Computed values

formula & space group & system & functional & mean distance to the nearest neighbour [Å] & distance between the film's outermost nuclei [Å] & shortest distance between two atoms [Å] \\
\hline
rh-In$_2$O$_3$ & - & (0001)-oriented surface, 4.8 Å thick film & GGA-PBEsol & 2.024 & 3.118 & 1.991 \\
trigonal In$_2$GaN$_2$As & #156 & (11$\bar{2}$0)-oriented surface, 5.4 Å thick film & GGA-PBEsol & 2.102 & 4.912 & 1.860 \\